formula; space group; system; theory; remark; result
reaction of [VO(H₂O)₅]²⁺ with C₅H₇O₂⁻ in water to give [VO(C₅H₇O₂)(H₂O)₃]⁺ and 2 H₂O; -; ligand, in any protonation state: acetylacetonate; ωB97M-V/C-PCM//B3LYP-D4 with no outer waters; the same calculation in ωB97M-V/SMD missed its lab check; binding constant expressed as log10 K at 25 °C 30.6
gaseous NbPhF4; -; name: tetrafluoro(phenyl)niobium; G0W0@ωB97X-D3(BJ)//ωB97X-D3(BJ); not checked against measurements; "binding energy of occupied level 7 counted down from the HOMO, degenerate levels counted once 14.7 eV; binding energy of occupied level 8 counted down from the HOMO, degenerate levels counted once 14.9 eV; binding energy of occupied level 9 counted down from the HOMO, degenerate levels counted once 15.0 eV; binding energy of occupied level 10 counted down from the HOMO, degenerate levels counted once 15.1 eV; binding energy of occupied level 11 counted down from the HOMO, degenerate levels counted once 15.3 eV; binding energy of occupied level 12 counted down from the HOMO, degenerate levels counted once 15.5 eV"
low-quartz SiO₂(0001) with 9.7 geminal silanols per square nanometre, in which 6.3 OH per square nanometre have been exchanged for F; -; one impact of a neutral 25 eV Ar atom, impacting along the normal, in-plane distances 0.42 Å from the uppermost F and 1.70 Å from H 0.1 Å below the top, at 0 K, when the force on the projectile peaks; RPBE on r2SCAN geometries; "not checked against measurements; one trajectory, not a mean"; potential energy relative to the slab at rest and the projectile at infinity 9.75 eV
a 4-atom Sn cluster on bare wurtzite ZnO(10-10); -; unreacted with the surface; PBEsol; the same calculation in r2SCAN+rVV10 missed its lab check; energy of the heaped or upright form relative to the flat-lying form 0.67 eV
bare β-Ga₂O₃ (010) surface; -; "Si atom (in C3H9Si; bonded to 3 C, and to O of the surface) of reacted SiMe3Cl (split into C3H9Si (on O) and Cl (on Ga)), at a coverage of 0.73/nm²"; HSE06 ΔSCF on r2SCAN+rVV10 geometries; "not checked against measurements; the surface is metastable, as it has a lower form; other products may be lower"; core-level shift (CLS) of Si 2p3/2 relative to the Si atom with 3 C and one Cl as nearest neighbors in the free Me3SiCl molecule -0.07 eV
complex formed between RuF₅ and CH₃ prior to the gas-phase abstraction yielding RuF₄ and CH₃F; -; quintet; ωB97X-D3(BJ); -; "entropy relative to the separated reactants at 298 K and 1 bar -139.6 J/(mol K); length of the additional Ru-C bond between the two reactants 2.43 Å; Mayer bond order for the additional inter-reactant Ru-C bond 0.52; sum of Hirshfeld atomic charges Σq over the fragment from reactant 1 -0.25 e; net unpaired spin population on the atoms from the first reactant 3.33"
Mg-substituted SiGe (F-43m, 3.12% Mg occupancy on the Ge site, 7.3×10²⁰ cm⁻³); -; ordered alloy supercell, periodic charge-neutral doping, pristine r2SCAN lattice constants, SOC not included; LAK on r2SCAN geometries; "not checked against measurements; its carriers are neither clearly free nor bound"; "total magnetization per dopant atom 1.54 μ_B; atom-resolved magnetic moment M(Mg) 0.05 μ_B; magnetic moment on the ligands of Mg 0.31 μ_B"
MgZnO2; Pmc21; interstitial N, an ordered alloy; HSE06; "a lower state may be missing; this method missed its lab check on levels"; emission FWHM at room temperature for hole capture in charge state 0 0.84 eV
SnClI + HI → SnI₂ + HCl TS (protolysis, gas phase); -; on the S = 0 spin surface; ωB97X-D3(BJ); -; "distance between the Sn and Cl atoms of the bond being broken 2.54 Å; Mayer bond order for the Sn-Cl bond being cleaved 0.65; distance between the H and I atoms of the bond being broken 1.77 Å; Mayer bond order for the H-I bond being cleaved 0.63; d(Sn–I) of the forming bond 2.97 Å; Mayer bond order of the forming Sn-I bond 0.56"
a-In₂O₃; -; "O atom (bonded to 4 In; 3.28 Å from the defect) at an O vacancy (charge +2; the missing O was bonded to 4 In; nearest metals In at 2.3 Å, In at 2.5 Å, In at 2.5 Å, In at 2.7 Å and In at 3.7 Å)"; r2SCAN; "such values missed their lab check; a learned potential made the glass; the sign means little, as η is near 1"; "oxygen-17 quadrupolar coupling C_Q -3.07 MHz; electric-field-gradient (EFG) asymmetry η 1"
cation-terminated In₀.₅Ga₀.₅As(001) capped with Al₂O₃; -; "O atom (bonded to 2 Al at 1.74 Å and 1 In at 2.17 Å; 3.9 Å from the defect's centre; 1.3 Å into the amorphous Al2O3 from the interface) at a Ga dangling bond (backed by two As and one O) with added Cl (charge 0; 0.1 Å into the In0.5Ga0.5As from the interface) in a stack"; HSE06; "one small model of the interface; the alloy is an ordered stand-in"; IAO partial charge on O in the ground state -0.90 e
Cu substituted for one N atom 2.4 Å below the N-terminated ε-TaN(10-11) surface; -; -; RPBE on rescaled rev-vdW-DF2 geometries; the same calculation in rev-vdW-DF2 missed its lab check on pure metals; "energy to substitute Cu for N, with Cu from Cu(s) and N released as gaseous NH₃ minus 3/2 H₂ 5.28 eV; ΔE_seg (this site minus the equivalent site at 4.8 Å depth) -0.75 eV"
gaseous W((CH3)3CN)2(CH3NCH2)(N(CH3)2); -; -; ωB97M-V//ωB97X-D3(BJ); -; GS spin multiplicity 2
amorphous In-Ga-Zn-O (In:Ga:Zn = 1:4:1); -; "Ga atom (bonded to 5 O; 3.28 Å from the defect) at an O vacancy holding one H (charge -1; as H on metal; the missing O was bonded to 1 In and 3 Ga; nearest metals Ga at 1.8 Å, Ga at 2.0 Å, In at 2.5 Å, Ga at 2.5 Å and Ga at 3.1 Å)"; r2SCAN; "such values missed their lab check; a learned potential made the glass; metals trap two of the electrons, and in HSE06 such forms are almost never as stable as charge +1"; "⁷¹Ga quadrupolar coupling constant C_Q 12.4 MHz; electric-field-gradient (EFG) asymmetry η 0.50"
gas-phase protolysis MoH2(EtCp)2 + CH3OH → MoH(CH3O)(EtCp)2 + H2; -; -; PBE0-D3(BJ)//ωB97X-D3(BJ); the same calculation in ωB97M-V missed its lab check on transition metals' reaction enthalpies; enthalpy change from reactants to products at 298 K 15.8 kJ/mol
a shorted capacitor of wurtzite Zn0.67Mg0.33O (0001) between N-ended MoN(0001) electrodes; -; 8 cation planes thick, ordered alloy with zigzag chains of the rarer cation, NiAs-type MoN strained to fit the film, abrupt single-domain model; PBEsol on r2SCAN+rVV10 geometries; "the same calculation in r2SCAN+rVV10 missed its lab check; an electrode reconstructed; carriers spilled into the film in r2SCAN+rVV10, so barriers and fields reflect a pinned band edge, not the interface; includes any change in the interface's bonding"; electron barrier with polarization pointing away from the electrode minus that with it pointing toward the electrode 0.52 eV